We ran LAK ΔSCF on r2SCAN geometries on an In atom (with a share of the trapped electrons; neighbours O at 2.10, 2.11, 2.21 and 2.32 Å; nearest metal In at 2.96 Å; 1.51 Å from the defect) at an O vacancy (charge 0; the missing O was bonded to 3 In; nearest metals In at 1.5 Å, In at 2.0 Å, In at 2.3 Å, In at 3.4 Å and In at 3.6 Å) in a-In2O3 (remark: not checked against measurements; a learned potential made the glass; it may ionize in a larger cell) and found that its In 3d binding energy relative to the average for indium in the defect-free film is -0.55 eV. When SiH3 adlayer on Si-terminated NbSi2(10-12) (periodic surface cell of 1.53 square nanometres) is calculated with r2SCAN+rVV10//rev-vdW-DF2 (remark: not checked against measurements; the surface itself rearranges; at best metastable in rev-vdW-DF2), the mean formation energy per adsorbate at 8.5 per nm², against SiH4(g) and H2(g) is -0.43 eV. We ran transition-state theory on r2SCAN+rVV10 on the reaction O-[C3H9Si]* + MoO2Cl2 → O-MoO2Cl* + [C3H9Si]Cl at a full inhibitor layer of (dimethylamino)trimethylsilane (bound by SiMe3(NMe2) + H* → SiC3H9* + C2H7N; 3.4 per nm²), less one molecule per cell, on amorphous InGaZnO4 with 6.9 OH/nm² (1.16 nm² supercell, gas pressure 10 Pa) (remark: not checked against measurements; an unconfirmed saddle; one patch of a glass that a learned potential made; other bonds change too; the slab has a lower form; with estimated vibrations) and found that its log10 A (s⁻¹), reaction from the adsorbed state, 400 °C is 13.2 and its log10 of the first-order rate constant for reaction of the adsorbed species, in s⁻¹, at 400 °C is -0.6. We ran r2SCAN+rVV10 on interstitial O at the coincidence interface of Al-terminated θ-CuAl2(001) with two sheets of graphene (interfacial area of 1.08 nm² per solute, 3:20 surface-cell matching, rotated 15°, strains of 3.5% and -0.4% applied to the graphene) (remark: the same calculation in r2SCAN missed its lab check; an idealized interface, with no sites tried inside the graphene) and found that its solute-induced change in the work of separation per solute atom in the Rice-Wang model, solute on the CuAl2 side after fracture (negative = embrittling) is -0.06 eV and its ΔW_sep/A, solute on the CuAl2 fracture surface is -0.01 J/m^2. When Si2 adsorbed on Mo(110) is calculated with r2SCAN+rVV10//rev-vdW-DF2 (remark: the same calculation in rev-vdW-DF2 missed its lab check), the formation energy relative to SiH4(g) and H2(g) is -2.48 eV. When gaseous Ge(SiCl3)Cl3 (name: trichloro(trichlorosilyl)germane) is calculated with ωB97M-V//ωB97X-D3(BJ), the Cl 3p character of the orbital vacated on vertical ionization is 72 %, the Ge 4p character of the orbital vacated on vertical ionization is 8 %, the Si 3p character of the orbital vacated on vertical ionization is 8 %, the weight of the vertical-ionisation hole orbital outside the span of the occupied free-atom shells is 5 % and the RMS radius of the orbital vacated by vertical ionization is 2.5 Å. We ran HSE on a vacancy of S in zinc-blende ZnS (F-43m) (in its lowest form at each charge) (remark: not checked against measurements) and found that its relaxation volume in charge state 0 is -18.3 Å3, its dE_f/dε for biaxial strain in the (001) plane, tension positive, q = 0 is 70 meV/%, its strain derivative of the defect formation energy for uniaxial stress along [110] (tensile strain positive), charge state 0, minimum over defect orientations is 16 meV/% and its strain sensitivity of the defect formation energy under [110] uniaxial tensile stress, signed maximum over orientations (q = 0) is 56 meV/%. We ran r2SCAN+rVV10 on aniline adsorbed on Si(100)-(2×1), with one H on each dimer atom (molecularly adsorbed at 0.85 per nm²) and found that its shortest nonbonded distance from C of the adsorbed species to H of the substrate surface is 2.69 Å. We ran HSE on F on O's site in a stack of amorphous Ta2O5 between TiN(001) electrodes with 5.2 more O per nm² (2.0 Å from the electrode's outer plane at interface 1, at a site bonded to 1 Ta + 1 Ti, 8.6×10¹³ per cm²) (remark: one site in one model; only its sign was checked against measurements) and found that its change in the barrier to electrons at the gate electrode (positive when the effective work function goes up) is -0.08 eV. We ran r2SCAN+rVV10 on the reaction Si-O + H2O → Si-OH + H-O of one molecule with one Si-O bond in amorphous SiO2 of low density (at one 1.63 Å bond picked for a low transition state, with the attacked Si bonded to 4 O, and the leaving O to 2 Si at an angle of 125° to the bond, with the molecule beside it, before it reacts) (remark: the glass is a bond-switching model) and found that its separation between the Si under attack and the departing O is 1.66 Å, its distance of the molecule's oxygen atom from the attacked silicon atom is 2.17 Å, its interatomic distance between the reacting molecule's O and the migrating H is 0.97 Å and its O(leaving)–H(transferred) distance is 2.68 Å. When O⁺ fragment ion production via e⁻ + WO2 → WO + O⁺ + 2e⁻ in the gas phase is calculated with B2GP-PLYP-D3(BJ)//ωB97X-D3(BJ) (remark: not checked against measurements; a ground state's spin is unsure), the Eth (thermochemical, 0 K) is 20.54 eV. When Ta on Mo's site beside O on S's site in free-standing monolayer 2H-MoS2 is calculated with HSE (remark: not checked against measurements), the formation energy when neutral (from bcc Ta, O2 gas, bcc Mo and α-S) is -1.73 eV. When a defect pair of O-site N and Hf-site Si in monoclinic hafnia (P2_1/c, #14) (energetically preferred configuration in each charge state) is calculated with DD-r2SCAN (remark: not checked against measurements), the lowest eigenvalue of the elastic dipole tensor in charge state -1, with the Fermi level at the VBM (positive for lattice expansion) is -3.9 eV, the middle of the three eigenvalues of the elastic dipole P, charge state q = -1, Fermi level pinned at the VBM, P > 0 for expansion is 3.4 eV and the largest principal value of the elastic dipole tensor in charge state -1 with the Fermi level at the VBM (positive for lattice expansion) is 10.6 eV. When Si-site Al in 4H-silicon carbide (4H phase, 1×10²⁰ cm⁻³ defects on Si h sites, charge state -1, without free-carrier scattering, orientationally averaged) is calculated with HSE06 (partly with r2SCAN force constants) + T-matrix and Boltzmann transport (remark: the same calculation in r2SCAN missed its lab check on dopants that give free carriers; the defect's scattering is probably a little low), the LTC at 300 K with the defect modelled solely by changes in interatomic force constants is 414 W/m-K. We ran r2SCAN+rVV10//rev-vdW-DF2 on the reaction Ta(N(CH3)2)5(g) + 3/2 [Al(N(CH3)2)3]2(g) → Al3Ta(s) + 9/2 HN(CH3)2(g) + 19/2 CH3NCH2(g) + 5/2 H2(g) (remark: this method missed its lab check, putting depositions too far uphill) and found that its ΔE_elec of reaction is 17.56 eV, its Gibbs free energy of reaction at 200 °C and 1 bar partial pressure of each gas is 5.31 eV, its Gibbs free energy of reaction at 300 °C and 1 bar partial pressure of each gas is 3.06 eV and its Gibbs free energy of reaction at 400 °C and 1 bar partial pressure of each gas is 0.81 eV. We ran rev-vdW-DF2//r2SCAN+rVV10 on the etch reaction TiO2(s) + 4 HCOOH(g) → Ti(HCOO)4(g) + 2 H2O(g) of bulk crystalline TiO2 (I41/amd) (remark: only r2SCAN+rVV10 has a lab check's verdict) and found that its overall reaction energy per removed atom is 0.83 eV.